First-principles data

compound & symmetry & method & reflectance at 450 nm [%] & reflectance at 550 nm [%] & reflectance at 633 nm [%] & reflectance at 650 nm [%] \\
\hline
Ba$_{2}$Pd$_{2}$Ga & Immm, No. 71 & r2SCAN & 41 & 50 & 54 & 54 \\
Sr$_{4}$CuAg$_{3}$ & Pmm2, No. 25 & r2SCAN & 57 & 60 & 65 & 64 \\
W2CoB2 & Immm & r2SCAN & 51 & 54 & 54 & 54 \\
PtSeCl & P4$_{2}$/mmc, No. 131 & r2SCAN & 46 & 51 & 50 & 50 \\